First-principles data

GaRhV₂ (space group I4/mmm)
functional: DFT-r2SCAN
energy of formation: -0.5 eV per atom

GeY₂Zn₃ (space group Fmmm)
functional: DFT-r2SCAN
energy of formation: -0.6 eV per atom

MnO₆ScSr₂ (space group Fm3̄m)
functional: r2SCAN+U
energy of formation: -2.9 eV per atom

CCr₂Rh₂ (space group R3̄m)
functional: DFT-r2SCAN
energy of formation: 0.0 eV per atom

Ag2AuSnSe4 (space group I-42m)
functional: r2SCAN+rVV10
energy of formation: -0.1 eV per atom

Mg₄Ni₅Sb₄ (space group R3m)
functional: DFT-r2SCAN
energy of formation: -0.4 eV per atom

PZr₂ (space group Cmmm)
functional: DFT-r2SCAN
energy of formation: -1.2 eV per atom

P₆Sr₃Th₂Zr (space group C2/m)
functional: r2SCAN+rVV10
energy of formation: -1.5 eV per atom

NiO₄Sb (space group Imma)
functional: r2SCAN+U
energy of formation: -1.2 eV per atom

Np(SeO3)2 (space group P21/c)
functional: DFT-r2SCAN
energy of formation: -1.8 eV per atom

Yb2FeAl3 (space group R-3m)
functional: DFT-r2SCAN
energy of formation: -0.4 eV per atom

AgBiOS (space group Pcca)
functional: DFT-r2SCAN
energy of formation: -0.7 eV per atom

F₆LiPa (space group R3̄)
functional: DFT-r2SCAN
energy of formation: -3.8 eV per atom

AtFYb (space group P4/nmm)
functional: r2SCAN+rVV10
energy of formation: -2.8 eV per atom

scandium digermanide (space group I4₁/amd)
functional: DFT-r2SCAN
energy of formation: -0.6 eV per atom

Ga₃NbTi₂ (space group Cmmm)
functional: DFT-r2SCAN
energy of formation: -0.5 eV per atom

CdRb₂SnTe₄ (space group I4̄2m)
functional: r2SCAN+rVV10
energy of formation: -0.8 eV per atom

AcHLiSb (space group P3m1)
functional: DFT-r2SCAN
energy of formation: -1.1 eV per atom

LaMgOY₂ (space group P4/mmm)
functional: DFT-r2SCAN
energy of formation: -1.3 eV per atom

Br₄Cl₃Cs₃Sn₂ (space group Immm)
functional: r2SCAN+rVV10
energy of formation: -1.6 eV per atom

C₅Ca₄CuNi₂ (space group C2/m)
functional: DFT-r2SCAN
energy of formation: -0.2 eV per atom

Eu₂LuS₃ (space group P3̄m1)
functional: DFT-r2SCAN
energy of formation: -2.3 eV per atom

AlClK₆Te₄ (space group P6₃mc)
functional: r2SCAN+rVV10
energy of formation: -1.4 eV per atom

AgAlLi₂ (space group F4̄3m)
functional: DFT-r2SCAN
energy of formation: -0.2 eV per atom

HfIrZr₂ (space group I4̄2m)
functional: DFT-r2SCAN
energy of formation: -0.6 eV per atom

VGe2 (space group I4/mcm)
functional: DFT-r2SCAN
energy of formation: -0.1 eV per atom

La₂PmRb₃Se₆ (space group C2/m)
functional: r2SCAN+rVV10
energy of formation: -2.1 eV per atom

CsZnMoF6 (space group Imma)
functional: r2SCAN+U
energy of formation: -2.8 eV per atom

AuCuHf₄ (space group P4/mmm)
functional: DFT-r2SCAN
energy of formation: -0.3 eV per atom

C14H10N4O4 (space group P-1)
functional: r2SCAN+rVV10
energy of formation: -0.2 eV per atom

Pd₆PtZr (space group P4/mmm)
functional: DFT-r2SCAN
energy of formation: -0.5 eV per atom

Ca₅PoSe₄ (space group I4/m)
functional: r2SCAN+rVV10
energy of formation: -2.2 eV per atom